Computed values

## Sc2TiS4 in Cmmm, on the lattice of Sc2HfS4
HSE12s results
net magnetization: 0.15 μ_B/atom